First-principles data

With GGA-PBEsol, we obtain for WMo2Si6 (C222) (+2% uniaxial strain along [100]) an a-axis lattice constant of 4.669 Å, a cell length b of 7.909 Å, a unit-cell parameter c of 6.540 Å, a density ρ of 7.484 g/cm³, an avg. NN distance r_NN of 2.543 Å and a minimum first-shell distance around Si of 2.530 Å. Calculations on cotunnite-type CaH2 (Pnma) with PBE0@PBE yield a calculated bandgap energy of 4.89 eV.